| compound | system | method | remark | co-adsorption energy of both molecules before reaction (negative if bound) [eV] | ΔE (separated reactants → separated products) [eV] | ΔE_rxn (separated reactants → adsorbed products, before desorption) [eV] | combined desorption energy of the two gas-phase products [eV] |
|---|---|---|---|---|---|---|---|
| amorphous SiO2 (4.1 OH/nm²) | etch step (*O)3Si(OH) + HF(g) + NH3(g) → (*O)3SiF + H2O(g) + NH3(g) (HF replacing OH, with NH3 as the proton's relay), one Si at the site coordinated before the step to O at 1.59, 1.61, 1.64 and 1.65 Å, 1.45 nm² simulation cell | ωB97M-V//r²SCAN+rVV10 with a CCSD(T) cluster correction | not checked against measurements; one patch of a glass that a learned potential made; one site of one small amorphous model; the surface is metastable, as it has a lower form | -1.53 | -0.35 | -1.47 | 1.12 |